Calculated properties

PBEsol+D3(BJ) predicts that a neutral silver-site vacancy in tetragonal CdAg2O4 [I41/amd, #141] (28-atom cell) (remark: doubtful) has a net spin magnetic moment per cell of 3 Bohr magnetons.
DFT-PBE gives TaWMo2 [P2/m] a DOS within ~0.4 eV of EF of 0.462 states/eV per atom.
PBE+D3(BJ) predicts that trigonal ordered GaTe0.5Se0.5 [P3m1, #156] has an a of 3.938 angstrom and a c of 16.16 angstrom.
DFT (r2SCAN) predicts that the (010) surface of CaZrCo4Si4 [C2/m] (7.6 Å film) has a DOS within ~0.2 eV of EF of 0.619 states/eV per atom.
DFT-PBEsol predicts that orthorhombic Ti3SrBa2O9 [Cmmm, #65] has a volume of 12.3 A^3/atom.
DFT-PBE predicts that a neutral calcium-site vacancy in tetragonal CrCaO4 [I41/amd, #141] (36-atom cell) has an average outward breathing displacement of the defect's nearest neighbours of 0.058 angstrom and a largest host-atom relaxation distance of 0.084 angstrom.
revPBE+D3(BJ) gives a (10-10)-oriented surface of trigonal ordered Sn0.5Ge0.5 [P-3m1, #164] (11.1 Å film, hydrogen-capped) an electron work function of 4.19 eV.
EAM (force field) predicts that Cu6PtNi [P-6m2] has a GH of 56.95 GPa, a modulus of elasticity (Hill average) of 150.8 GPa, a C11 of 241.4 GPa, a C12 of 124.3 GPa, a C13 of 76.04 GPa and a C33 of 254.7 GPa.
PBE+D3(BJ) gives tellurium substituting for bromine (8-fold site) in tetragonal ScLuO2Br2 [P4mm, #99] (1 in 8) an energy of substitution of 2.71 eV.
hybrid DFT (HSE06) predicts that silicon substituting for nitrogen in rhombohedral ordered Sc0.5Ga0.5N [R-3m, #166] (1 in 14) (remark: doubtful) has a net spin magnetic moment per cell of 0.000 Bohr magnetons and a largest single-site spin moment (m_max) of 0.000 Bohr magnetons.
In experiments on bulk ZnS (sphalerite, F-43m), the band gap is 3.6 eV (at Γ). hybrid DFT (HSE06) gives a (110)-oriented surface of zinc-blende ZnS [F-43m, #216] (9.5 Å film) a computed minimum direct band gap of 3.667 eV.
DFT (LDA) gives a 2D sheet of rhombohedral MoSTe [R3m, #160] (2 layers) (remark: doubtful) an E_vac − E_VBM of 6.09 eV.
PBE+D3(BJ) gives In3GaSe2S2 [Pm] an average distance from Se to its 3 nearest neighbors of 2.612 angstrom and an average distance from S to its 3 nearest neighbors of 2.493 angstrom.
DFT-PBE predicts that a (11-20)-oriented surface of rhombohedral PbSiGe2 [R3m, #160] (12.7 Å film) has an E_surf of 0.54 J m-2.
DFT-PBEsol gives GaAl2 [P-3m1] (remark: doubtful) a DOS within ~0.4 eV of EF of 0.316 states/eV per atom.
DFT-PBE predicts that Si substituting for As (site 2 of 2) in Ta4As3P [C2] (1 in 12) (remark: doubtful) has an energy of substitution of 0.70 eV.
EAM (force field) predicts that tetragonal PdPtFe2 [P4/mmm, #123] (remark: without LO-TO splitting) has a maximum zone-center phonon frequency (no LO-TO splitting) of 240 cm⁻¹.
DFT-PBE gives Na2TaNbO6 [R3] (remark: doubtful) a hole conductivity effective mass (directional harmonic mean) of 3.266 m0.
DFT-PBEsol predicts that a (11-20)-oriented surface of hexagonal NbS [P-6m2, #187] (4.9 Å film) has a DOS within ~0.2 eV of EF of 0.212 states/eV per atom.
DFT-PBEsol gives a (100)-oriented surface of orthorhombic Si2CN4 [Aea2, #41] (11.0 Å film) a conduction band minimum below the vacuum level of 2.92 eV.
GFN1-xTB (tight binding) predicts that indium substituting for molybdenum (site 1 of 3) in orthorhombic Mo3NbS8 [Pmm2, #25] (1 in 6) (remark: doubtful: it relaxed to a cell whose proportions differ from the given one's by over 8%) has a DOS within ~0.4 eV of EF of 0.581 states/eV per atom.
DFT-PBE gives orthorhombic MoTiSi [Ima2, #46] a DOS within ~0.4 eV of EF of 0.777 states/eV per atom.
SevenNet-0 (machine-learned potential) predicts that neutral antisite indium on the lanthanum sublattice in cubic In3La [Pm-3m, #221] (32-atom cell, La-rich) has an energy of formation of 2.60 eV.
SevenNet-l3i5 (machine-learned potential) gives a (010)-oriented surface of orthorhombic Ge2N2O [Cmc21, #36] (11.7 Å film) an E_surf of 1.57 J m-2.
LAK gives neutral interstitial carbon in trigonal CuAl2 [P-3m1, #164] (27-atom cell) a DOS within ~0.4 eV of EF of 0.273 states/eV per atom.
MACE-MPA-0 (machine-learned potential) gives orthorhombic GaInCdSe4 [P222, #16] an E_form of -0.60 eV atom⁻¹.
DFT (r2SCAN) gives C substituting for P in BaMn2P2 [I4/mmm] (1 in 10) (remark: doubtful: it includes the strain energy of another functional's geometry) an energy of substitution of 2.09 eV.
WC predicts that a (11-20)-oriented surface of trigonal ordered Mg0.5Hg0.5Se [P3m1, #156] (8.5 Å film) has a conduction band minimum below the vacuum level of 4.35 eV.
r2SCAN+rVV10 predicts that boron substituting for silicon in trigonal TiSiO4 [P321, #150] (1 in 6) has a net spin magnetic moment per cell of 1 Bohr magnetons and a largest single-site spin moment (m_max) of 0.251 Bohr magnetons.
DFT (LDA) gives Cs3Bi2AsF18 [P-3] a computed electronic band gap of 3.31 eV.
DFT (LDA) gives neutral antisite phosphorus on the gallium sublattice in tetragonal Ga2InP3 [I-4m2, #119] (30-atom cell, from the pure elements) (remark: doubtful: it includes the strain energy of another functional's geometry) an energy of formation of 2.60 eV.
DFT-PBE gives a neutral nitrogen-site vacancy (next to 6 Hf) in trigonal ZrHf2CN2 [P3m1, #156] (24-atom cell) a DOS within ~0.4 eV of EF of 0.274 states/eV per atom.